## film of lanthanum(111) [Fm3̄m] on aluminum nitride (101̄0) [P6₃mc]
r2SCAN+rVV10 results
shortest distance across: 2.59 Å
interface dipole: -0.08 eV